Within r2SCAN+rVV10 with HSE06 band edges, NbIr(101) (P4/mmm) deposited on Ga2O3(0001) (R-3c) (remark: this method failed a lab check: a barrier's change between two metals on one substrate) is found to have an Ec − EF at the interface of 0.923 eV and an EF − Ev at the interface of 3.71 eV.
Within r2SCAN+rVV10 with HSE06 band edges, Cu(100) (Fm-3m) deposited on Ca3Ti2O7(100) (Cmc21) (remark: this method failed a lab check: a barrier's change between two metals on one substrate) is found to have an Ec − EF at the interface of 0.690 eV and an EF − Ev at the interface of 3.34 eV.
Within r2SCAN+rVV10 with HSE06 band edges, Co2FeAl(110) (Fm-3m) deposited on Si3N4(10-10) (P31c) (remark: this method failed a lab check: a barrier's change between two metals on one substrate) is found to have an Ec − EF at the interface of 3.76 eV and an EF − Ev at the interface of 2.38 eV.
Within r2SCAN+rVV10 with HSE06 band edges, BaPd(010) (Cmcm) deposited on C(110) (Fd-3m) (remark: this method failed a lab check: a barrier's change between two metals on one substrate) is found to have an Ec − EF at the interface of 3.77 eV and an EF − Ev at the interface of 1.54 eV.
As measured, Ag on PbO has a Schottky barrier for electrons of 0.95 eV (300 K, n-type, highest reported value). Ag(100) (Fm-3m) deposited on PbO(100) (Pbcm) was studied in r2SCAN+rVV10 with HSE06 band edges (remark: this method failed a lab check: a barrier's change between two metals on one substrate), where its Ec − EF at the interface equals 0.798 eV and its EF − Ev at the interface equals 2.10 eV.
Within r2SCAN+rVV10 with HSE06 band edges, Mg(10-10) (P63/mmc) deposited on Ga2Te5(121) (I4/m), lattice match 3 (remark: this method failed a lab check: a barrier's change between two metals on one substrate) is found to have an Ec − EF at the interface of 0.552 eV and an EF − Ev at the interface of 0.943 eV.
Cu2GeTe3(010) (Imm2) deposited on InSe(0001) (P-6m2), lattice match 2 was studied in r2SCAN+rVV10 with HSE06 band edges (remark: this method failed a lab check: a barrier's change between two metals on one substrate), where its Ec − EF at the interface equals 0.270 eV and its EF − Ev at the interface equals 0.831 eV.
Within r2SCAN+rVV10 with HSE06 band edges, Cr3Si(111) (Pm-3n) deposited on CaSnO3(0001) (R-3) (remark: this method failed a lab check: a barrier's change between two metals on one substrate) is found to have an Ec − EF at the interface of -0.0850 eV and an EF − Ev at the interface of 4.89 eV.
Within r2SCAN+rVV10 with HSE06 band edges, Ta2AlC(0001) (P63/mmc) deposited on BaTiO3(11-20) (R3m) (remark: this method failed a lab check: a barrier's change between two metals on one substrate) is found to have an Ec − EF at the interface of 0.277 eV and an EF − Ev at the interface of 3.39 eV.
the HfC/BeTe(001) interface was studied in r2SCAN with HSE06 band edges (remark: this method failed a lab check: a barrier's change between two contacts on one III–V crystal; this method failed a lab check: a barrier's change between two nitrides or other such compounds on Si or Ge), where its Ec − EF at the interface equals 0.822 eV and its EF − Ev at the interface equals 1.59 eV.
Within r2SCAN+rVV10 with HSE06 band edges, SrMg(100) (Pm-3m) deposited on MgO(100) (Fm-3m) (remark: this method failed a lab check: a barrier's change between two metals on one substrate) is found to have an Ec − EF at the interface of 2.46 eV and an EF − Ev at the interface of 4.23 eV.
Ag(111) (Fm-3m) deposited on BaPdS2(010) (Cmcm), lattice match 3 was studied in r2SCAN+rVV10 with HSE06 band edges (remark: this method failed a lab check: a barrier's change between two metals on one substrate), where its Ec − EF at the interface equals 0.139 eV and its EF − Ev at the interface equals 1.06 eV.